First-principles data

DFT (r2SCAN) predicts that Si-III ((110)-plane biaxial strain: +1.5%, cell clamped out of plane) (remark: doubtful: differences from other cells or methods may come from unequal k-meshes, smearings or other settings; without LO-TO splitting) has a top zone-centre optical mode of 442 1/cm. In experiments on unstrained Si (Fd-3m), the highest zone-centre phonon is 520 cm⁻¹ (Raman scattering).

DFT-PBEsol predicts that V4InC2Sb (P-6m2) (remark: without LO-TO splitting) has a top zone-centre optical mode of 689 1/cm.

DFT (r2SCAN) predicts that CrB-type YSi (Cmcm) (-4.5% strain along [010], no Poisson relaxation) (remark: without LO-TO splitting) has a top zone-centre optical mode of 372 1/cm.

PET-MAD-S 1.6 (machine-learned potential) gives BeMgSnSiP4 (I-4) (remark: without LO-TO splitting) a top zone-centre optical mode of 505 1/cm.

DFT (r2SCAN) gives InGa5Sb6 (P3m1) ((10-10)-plane biaxial strain: -3%, cell clamped out of plane) (remark: without LO-TO splitting) a top zone-centre optical mode of 238 1/cm.

rVV10 predicts that HfSn3SSe7 (P3m1) (biaxially strained by +1.2% in the (0001) plane) (remark: without LO-TO splitting) has a top zone-centre optical mode of 278 1/cm.

hybrid DFT (HSE06) gives Mn2CSb (P63/mmc) (using the Nb2CSb cell parameters) (remark: without LO-TO splitting) a top zone-centre optical mode of 390 1/cm.

DFT-PBEsol predicts that Ta3Ni (P4/mmm) (remark: without LO-TO splitting) has a top zone-centre optical mode of 188 1/cm.